Simulation summary

[r2SCAN] amorphous InGaZnO4 generated with a cooling rate of 270 K/ps, O atom (bonded to 1 In, 1 Ga and 2 Zn; 3.48 Å from the defect) at interstitial H (charge +1; as a hydroxyl; nearest metals Zn at 2.3 Å, In at 2.5 Å, Zn at 2.8 Å, In at 2.9 Å and Zn at 3.1 Å) (remark: such values missed their lab check; a learned potential made the glass): ¹⁷O QCC (C_Q) = -2.08 MHz, quadrupolar asymmetry = 0.69
[r2SCAN] amorphous 5:1:3 indium-gallium-zinc oxide, O atom (bonded to 3 In and 1 Zn at 2.10 to 2.33 Å), defect-free, quenched sample 4 (remark: such values missed their lab check; a learned potential made the glass): ¹⁷O QCC (C_Q) = -2.03 MHz, quadrupolar asymmetry = 0.57
[r2SCAN] amorphous In-Ga-Zn oxide (In:Ga:Zn = 10:1:1), O atom (bonded to 2 In and 1 Zn; 3.17 Å from the defect) at an O vacancy holding two H (charge +2; as one H on metal and a hydroxyl; the missing O was bonded to 3 In; nearest metals In at 1.8 Å, In at 2.3 Å, In at 2.3 Å, In at 3.2 Å and In at 3.6 Å) (remark: such values missed their lab check; a learned potential made the glass): ¹⁷O QCC (C_Q) = 4.20 MHz, quadrupolar asymmetry = 0.75
[HSE06 on r2SCAN geometries] non-crystalline Ga-Zn oxide of metal composition Ga:Zn = 5:1, O atom (bonded to 3 Ga; 3.26 Å from the defect) at an O vacancy holding two H (charge 0; as two H on metals; the missing O was bonded to 2 Ga and 2 Zn; nearest metals Zn at 1.8 Å, Ga at 2.0 Å, Ga at 2.1 Å, Zn at 2.3 Å and Ga at 3.3 Å) (remark: such values missed their lab check; a learned potential made the glass): ¹⁷O QCC (C_Q) = 5.93 MHz
[LAK on r2SCAN geometries] amorphous In-Ga-Zn oxide (In:Ga:Zn = 1:1:4), O atom (bonded to 4 Zn; 3.03 Å from the defect) at interstitial H (charge -1; as H on metal; nearest metals Zn at 1.7 Å, Zn at 1.7 Å, In at 2.8 Å, Ga at 3.0 Å and Zn at 3.4 Å) (remark: such values missed their lab check; a learned potential made the glass; usually not the lowest form at this charge): ¹⁷O QCC (C_Q) = 3.55 MHz
[HSE06 on r2SCAN geometries] amorphous 4:2:3 indium-gallium-zinc oxide, O atom (bonded to 3 In and 1 Zn; 2.65 Å from the defect) at interstitial H (charge -1; as H on metal; nearest metals Ga at 1.6 Å, Zn at 2.0 Å, In at 2.7 Å, Zn at 3.0 Å and Zn at 3.3 Å) (remark: such values missed their lab check; a learned potential made the glass; usually not the lowest form at this charge): ¹⁷O QCC (C_Q) = 2.48 MHz
[LAK on r2SCAN geometries] amorphous In-Zn oxide (In:Zn = 1:1), O atom (bonded to 2 In and 2 Zn at 1.99 to 2.24 Å), defect-free, quenched sample 2 (remark: such values missed their lab check; a learned potential made the glass): ¹⁷O QCC (C_Q) = -1.39 MHz
[r2SCAN] amorphous 2:1:2 indium-gallium-zinc oxide, O atom (bonded to 3 In; to 3 In and 1 Zn without the defect; 2.55 Å from the defect) at an O vacancy holding one H (charge -1; as H on metal; the missing O was bonded to 2 In and 2 Zn; nearest metals In at 2.2 Å, In at 2.2 Å, Zn at 2.5 Å, Zn at 2.9 Å and Zn at 3.0 Å) (remark: such values missed their lab check; a learned potential made the glass; it may ionize in a larger cell; metals trap two of the electrons, and in HSE06 such forms are almost never as stable as charge +1; includes a lasting rearrangement of the glass): ¹⁷O QCC (C_Q) = 3.92 MHz, quadrupolar asymmetry = 0.40
[LAK on r2SCAN geometries] amorphous In-Ga-Zn oxide (In:Ga:Zn = 1:3:6), O atom (bonded to 1 In and 4 Zn; to 4 Zn without the defect; 2.93 Å from the defect) at an O vacancy (charge +2; the missing O was bonded to 2 Ga and 1 Zn; nearest metals Ga at 1.8 Å, Zn at 2.0 Å, Ga at 2.7 Å, Zn at 3.0 Å and Zn at 3.5 Å) (remark: such values missed their lab check; a learned potential made the glass; includes a lasting rearrangement of the glass): ¹⁷O QCC (C_Q) = 2.31 MHz
[HSE06 on r2SCAN geometries] amorphous In-Ga oxide (In:Ga = 1:2), O atom (bonded to 1 In and 2 Ga at 1.80 to 2.31 Å), defect-free, quenched sample 2 (remark: such values missed their lab check; a learned potential made the glass; the sign means little, as η is near 1): ¹⁷O QCC (C_Q) = -5.88 MHz
[HSE06 on r2SCAN geometries] amorphous 2:1:1 indium-gallium-zinc oxide, O atom (bonded to 1 In, 1 Ga and 1 Zn at 1.80 to 2.12 Å), defect-free, quenched sample 6 (remark: such values missed their lab check; a learned potential made the glass): ¹⁷O QCC (C_Q) = 5.46 MHz
[LAK on r2SCAN geometries] amorphous In-Ga-Zn oxide (In:Ga:Zn = 2:3:1), O atom (bonded to 2 In, 1 Ga and 1 Zn; 3.19 Å from the defect) at an O vacancy holding one H (charge +1; as H on metal; the missing O was bonded to 1 In and 2 Ga; nearest metals Ga at 2.0 Å, In at 2.0 Å, Ga at 2.4 Å, Ga at 3.5 Å and Zn at 3.5 Å) (remark: such values missed their lab check; a learned potential made the glass): ¹⁷O QCC (C_Q) = -2.77 MHz
[LAK on r2SCAN geometries] amorphous In-Ga-Zn oxide (In:Ga:Zn = 3:2:1), O atom (bonded to 3 In at 2.00 to 2.16 Å) (the lower in coupling of 2 such), defect-free, quenched sample 1 (remark: such values missed their lab check; a learned potential made the glass): ¹⁷O QCC (C_Q) = 4.72 MHz
[r2SCAN] amorphous 5:1:6 indium-gallium-zinc oxide, O atom (bonded to 3 In and 1 Zn at 1.99 to 2.31 Å), defect-free, quenched sample 2 (remark: such values missed their lab check; a learned potential made the glass): ¹⁷O QCC (C_Q) = -2.42 MHz, quadrupolar asymmetry = 0.20
[HSE06 on r2SCAN geometries] amorphous 1:1:2 indium-gallium-zinc oxide, O atom (bonded to 1 Ga and 2 Zn; 3.94 Å from the defect) at an O vacancy holding one H (charge -1; as H on metal; the missing O was bonded to 1 In, 1 Ga and 2 Zn; nearest metals Zn at 2.1 Å, In at 2.3 Å, Zn at 2.3 Å, Ga at 2.5 Å and Ga at 3.4 Å) (remark: such values missed their lab check; a learned potential made the glass; metals trap two of the electrons, and in HSE06 such forms are almost never as stable as charge +1; includes a lasting rearrangement of the glass): ¹⁷O QCC (C_Q) = 5.59 MHz
[HSE06 on r2SCAN geometries] amorphous In-Ga-Zn oxide (In:Ga:Zn = 2:1:3), O atom (bonded to 2 In and 2 Zn; 3.91 Å from the defect) at interstitial H (charge -1; as a hydroxyl; nearest metals Zn at 2.4 Å, Ga at 2.5 Å, In at 2.7 Å, In at 2.7 Å and In at 2.7 Å) (remark: such values missed their lab check; a learned potential made the glass; metals trap two of the electrons, and in HSE06 such forms are almost never as stable as charge +1; includes a lasting rearrangement of the glass; the sign means little, as η is near 1): ¹⁷O QCC (C_Q) = -2.90 MHz
[r2SCAN] non-crystalline In-Ga oxide of metal composition In:Ga = 2:1, O atom (bonded to 2 In and 2 Ga; 3.53 Å from the defect) at interstitial H (charge +1; as a hydroxyl; nearest metals Ga at 2.5 Å, Ga at 2.6 Å, Ga at 2.6 Å, In at 2.8 Å and In at 2.9 Å) (remark: such values missed their lab check; a learned potential made the glass): ¹⁷O QCC (C_Q) = 2.45 MHz, quadrupolar asymmetry = 0.47
[HSE06 on r2SCAN geometries] amorphous 1:3:2 indium-gallium-zinc oxide, O atom (bonded to 1 In and 3 Zn at 2.02 to 2.10 Å), defect-free, quenched sample 4 (remark: such values missed their lab check; a learned potential made the glass): ¹⁷O QCC (C_Q) = -2.04 MHz
[r2SCAN] amorphous 3:1:1 indium-gallium-zinc oxide, O atom (bonded to 3 In and 1 Ga; 3.30 Å from the defect) at an O vacancy (charge 0; the missing O was bonded to 2 In and 1 Ga; nearest metals Ga at 1.6 Å, In at 1.9 Å, In at 2.6 Å, In at 3.5 Å and In at 3.7 Å) (remark: such values missed their lab check; a learned potential made the glass; it may ionize in a larger cell; the sign means little, as η is near 1): ¹⁷O QCC (C_Q) = 2.51 MHz, quadrupolar asymmetry = 0.95
[LAK on r2SCAN geometries] non-crystalline In-Zn oxide of metal composition In:Zn = 1:2, O atom (neighbours Zn at 1.99 Å (which has 4 O), Zn at 2.01 Å (4 O), In at 2.14 Å (5 O), In at 2.31 Å (6 O); 2.35 Å from the defect) at interstitial H (charge -1; as H on metal; nearest metals Zn at 1.5 Å, In at 2.2 Å, Zn at 2.5 Å, In at 2.6 Å and Zn at 2.8 Å) (remark: such values missed their lab check; a learned potential made the glass; usually not the lowest form at this charge; includes a lasting rearrangement of the glass): ¹⁷O QCC (C_Q) = 2.61 MHz, quadrupolar asymmetry = 0.37
[HSE06 on r2SCAN geometries] amorphous 1:2:1 indium-gallium-zinc oxide, O atom (bonded to 3 Ga and 1 Zn; 2.90 Å from the defect) at an O vacancy (charge 0; the missing O was bonded to 3 Ga; nearest metals Ga at 1.6 Å, Ga at 1.8 Å, Ga at 2.4 Å, Zn at 2.7 Å and Ga at 3.5 Å) (remark: such values missed their lab check; a learned potential made the glass): ¹⁷O QCC (C_Q) = 2.89 MHz
[r2SCAN] amorphous 2:2:1 indium-gallium-zinc oxide, O atom (bonded to 1 In, 1 Ga and 1 Zn at 1.83 to 2.07 Å), defect-free, quenched sample 7 (remark: such values missed their lab check; a learned potential made the glass): ¹⁷O QCC (C_Q) = 4.32 MHz, quadrupolar asymmetry = 0.32
[HSE06 on r2SCAN geometries] amorphous In-Ga oxide (In:Ga = 3:1), O atom (bonded to 1 In and 2 Ga; 3.87 Å from the defect) at an O vacancy holding one H (charge -1; as H on metal; the missing O was bonded to 3 In and 1 Ga; nearest metals Ga at 1.3 Å, In at 1.7 Å, In at 2.6 Å, In at 2.6 Å and In at 3.7 Å) (remark: such values missed their lab check; a learned potential made the glass; metals trap two of the electrons, and in HSE06 such forms are almost never as stable as charge +1): ¹⁷O QCC (C_Q) = 6.03 MHz
[LAK on r2SCAN geometries] non-crystalline In-Ga oxide of metal composition In:Ga = 1:1, O atom (bonded to 2 In and 2 Ga at 1.82 to 2.45 Å), defect-free, quenched sample 1 (remark: such values missed their lab check; a learned potential made the glass): ¹⁷O QCC (C_Q) = -2.61 MHz